AgCdAsS4 (I-4)
functional: DFT (r2SCAN)
ΔHf: -0.32 eV/atom

Li3TbBi2 (P-3m1)
functional: DFT (r2SCAN)
ΔHf: -0.84 eV/atom